TlBiS2 (space group R-3m); DFT (r2SCAN); lowest ω_opt(Γ) (< 0 if imaginary): 38.92 cm-1